{"formula": "monoclinic yttrium hafnium zirconium oxide (Y4Hf3Zr3O18)", "sg": "#8", "xc": "BEEF-vdW", "volume per atom [Å³/atom]": 14.4}